Simulation summary

[r²SCAN] PtS (platinous sulfide) [P4₂/m, #84]: hole mass (in the ab plane) = 0.70 m_e, hole mass (along c) = 6.4 m_e
[r2SCAN+rVV10] C₁₄H₁₈N₄O₂ [P-1, #2]: hole mass (at 6° from a) = 4.1 m_e, hole mass (at 17° from b) = 19 m_e
[r2SCAN+rVV10] BaPb₂Te₃ [Immm, #71]: hole mass (along a) = 0.20 m_e, hole mass (along c) = 0.37 m_e, hole mass (along b) = 0.77 m_e
[r2SCAN+rVV10] TlSr₂YCl₈ [P2/m, #10]: hole mass (along [10−1]) = 0.85 m_e, hole mass (along b) = 0.99 m_e, hole mass (along [101]) = 42 m_e
[r2SCAN+rVV10] TlSrBr₃ [P2₁/m, #11]: hole mass (along a) = 1.0 m_e, hole mass (along b) = 2.2 m_e
[r²SCAN] Bi₂ZnF₈ [C2/m, #12]: hole mass (along b) = 1.5 m_e, hole mass (at 9° from c) = 1.5 m_e, hole mass (at 9° from the normal to the bc plane) = 2.4 m_e
[r2SCAN+rVV10] C₁₀H₁₆Ga₂ [P2₁/c, #14]: hole mass (at 3° from the normal to the bc plane) = 1.7 m_e, hole mass (along b) = 13 m_e, hole mass (at 3° from c) = 16 m_e
[r²SCAN] Mg2ZnBN3 [P63/mmc]: hole mass (in the ab plane) = 0.54 m_e
[r2SCAN+U+rVV10] Rb₂MnFeBr₆ [C2/m, #12]: hole mass (normal to the ab plane) = 2.9 m_e, hole mass (along b) = 3.1 m_e
[r2SCAN+rVV10] K₂Cd₂SnTe₄ [C2/m, #12]: hole mass (along b) = 0.31 m_e, hole mass (along c) = 0.56 m_e
[r²SCAN] RbKHfO₃ [C2/c, #15]: hole mass (at 18° from c) = 1.5 m_e, hole mass (at 18° from the normal to the bc plane) = 5.9 m_e
[r²SCAN] Rb₂TlScF₆ [R-3, #148]: hole mass (in the ab plane) = 1.8 m_e, hole mass (along c) = 2.1 m_e
[r2SCAN+rVV10] KLiSbCl₆ [P-31c, #163]: hole mass (in the ab plane) = 20 m_e
[r²SCAN] Zr2TiNi4Sb4 [I-42m]: hole mass (in the ab plane) = 0.47 m_e
[r2SCAN+rVV10] Mg₄ZnO₄(OH)₂ [P-3m1, #164]: hole mass (in the ab plane) = 2.1 m_e
[r2SCAN+rVV10] NaTlS₃ [Cm, #8]: hole mass (at 13° from the normal to the ab plane) = 1.3 m_e, hole mass (along b) = 2.6 m_e, hole mass (at 13° from a) = 5.7 m_e